Simulation summary

Within PET-MAD-S 1.6 (machine-learned potential), Pb4Te3Se in Pm-3m (-1% uniaxial strain along [110]) is found to have an E_strained − E_unstrained of 0.303 meV per atom and a longitudinal stress in uniaxial tension (+) or compression (−) of -0.309 GPa.